DFT results

MoSi2-type FeAl₂, (1 0 0) facet, slab thickness = 5.9 Å by DFT (LDA) (remark: doubtful) => work function Φ 4.2 eV
Cu₂ZnHfS₄ in I4̄, #82, silver at the copper position (site 1 of 2), on 1 of 8 sublattice sites by DFT-PBEsol => substitution energy 0.4 eV
NaAgLi₂S₂ in P4̄m2, #115 by PBEsol+D3(BJ) (remark: doubtful: it includes the strain energy of another functional's geometry) => formation energy referenced to the F4̄3m phases of NaLiS and AgLiS 7.759 meV atom⁻¹
alpha-titanium in P6₃/mmc, #194, (112̄0) facet, slab thickness = 10.3 Å by PET-OMAD-S (machine-learned potential) => surface energy γ 2.0 J/m² [measured: Ti (P63/mmc): mean surface energy 1.7 J/m²]
Mg₂GeHfO₆ in R3, #146, bismuth at the hafnium position, on 1 of 4 sublattice sites by DFT-PBE => net magnetic moment of the simulation cell (spin only) 1 μB, maximum local spin moment 0.189 μB
ordered HfS₀.₂₅Se₁.₇₅ in P1, #1, tellurium at the selenium position (site 5 of 7), on 1 of 14 sublattice sites by PBE0@PBE => theoretical largest eigenvalue gap in the neighborhood of the Fermi level 1.550 eV, theoretical energy separation between the highest filled and lowest empty states 1.550 eV
AuGaO2 in P63/mmc by PW91 (remark: doubtful) => density of electronic states g(E) within roughly 0.4 eV on either side of the Fermi level 0.061 states/eV per atom
Mg₃CdZn₂O₆ in P3m1, #156, neutral zinc monovacancy (site 1 of 2), periodic cell with 36 atoms by DFT (LDA) => average outward relaxation of the first-neighbor shell around the defect 0.321 Å, maximum host-atom displacement 0.339 Å
ordered Si₀.₅Ge₀.₁₂₅Sn₀.₃₇₅ in Pmm2, #25 by GFN1-xTB (tight binding) => cell volume per atom 26 Å³ per atom
ordered BaZr₀.₅Ti₀.₅O₃ in Amm2, #38, gallium at the titanium position, on 1 of 4 sublattice sites by RPBE (remark: doubtful: it includes the strain energy of another functional's geometry) => substitution energy 6.0 eV
SnSi₂Ge₃ in I4̄m2, #119, (1 0 0) facet, H-passivated thin film, t = 4.1 Å by DFT-PBEsol => z_max − z_min of the non-H nuclei in the slab 2.135 Å, d_min (non-H atoms only) 2.376 Å
Cr₂TiS₄ in C2/m, #12, (0 0 1) facet, slab thickness = 15.8 Å by r2SCAN+rVV10 (remark: doubtful: it includes the strain energy of another functional's geometry) => surface energy γ 1.4 J/m²
SbBr₃ (antimony tribromide) in C2/m, #12, tellurium at the bromine position (site 2 of 2), on 1 of 24 sublattice sites by MACE-MPA-0 (machine-learned potential) (remark: doubtful: it includes the strain energy of another functional's geometry) => substitution energy 1.4 eV
MoReSe4 in Cm by optB88-vdW => density of electronic states g(E) within roughly 0.2 eV on either side of the Fermi level 0.416 states/eV per atom
Fe₂CoNi in I4/mmm, #139 by DFT-PBE => lowest q = 0 optical phonon frequency ν_opt (minus sign if imaginary) 184.4 cm-1
MgIn₅ in P6̄2m, #189, (101̄0) facet, slab thickness = 5.0 Å by DFT-r2SCAN => work function Φ 4.1 eV